First-principles data

[PBEsol on r²SCAN geometries] Ru2Al3 in I4/mmm, Li diffusing by the vacancy mechanism, replacing ruthenium, with a ruthenium-site vacancy as its partner (remark: the same calculation in r2SCAN missed its lab check; an upper bound): E_a for diffusion at constant c_v = 2.88 eV
[r²SCAN+rVV10] hydroxylated, reconstructed SrO-terminated (001) surface of tetragonal SrTiO3, with OH bridging two Sr and lattice OH, after adsorbing 3.3 HCl per nm², lateral cell area of 1.21 nm² (remark: a rebuilt layer, which a real surface needn't reach): shift of the vacuum level from the unmodified surface, relative to the potential deep in the slab = 1.46 eV